Calculated properties

We ran HSE06 on a (10-10) slab of Zr3RuZn2 (space group P-3m1, no. 164) (4.0 Å thin film) (remark: doubtful) and found that its electron work function is 3.7 eV.
When the (110) surface of Au5Ag4Al (space group P4/mmm) (6.2 Å film) is calculated with r²SCAN+rVV10, the electron work function is 4.6 eV.
We ran HSE06 on a (010) slab of BaPt2AsSb (space group P2_1/m, no. 11) (4.6 Å thin film) and found that its electron work function is 3.4 eV.
We ran v2-sregTM on a (001) slab of Mg8PdAu2 (space group Immm, no. 71) (6.2 Å thin film) and found that its electron work function is 3.9 eV.
We ran MS-B86bl on a (101) slab of SrCa2Au3 (space group P4/mmm, no. 123) (10.3 Å thin film) and found that its electron work function is 2.9 eV.
When a (010) slab of Ca3Pd2Au (space group Cmmm, no. 65) (7.4 Å thin film) is calculated with HSE06, the electron work function is 3.0 eV.
When a (100) slab of ordered Sc0.75In0.25N (space group Pmmn, no. 59) (8.0 Å thin film) is calculated with r2SCAN, the electron work function is 3.7 eV.
We ran HSE06 on a (010) slab of Pb5SnS6 (space group C2/m, no. 12) (6.2 Å thin film) (remark: doubtful) and found that its electron work function is 3.8 eV.